compound, symmetry, system, theory, longest distance from Hf to its first shell of neighbours [Å], change in volume [%]
ordered Hf0.75Zr0.25, No. 25, at 2 GPa, PBEsol, 3.157, -1.740